{"compound": "Au2TiZn", "space_group": "P4/mmm, No. 123", "method": "MACE-MPA-0 (machine-learned potential)", "bulk modulus B0 [GPa]": 121}
{"compound": "N4Nb2RuTi", "space_group": "P-3m1, No. 164", "method": "SevenNet-0 (machine-learned potential)", "bulk modulus B0 [GPa]": 266}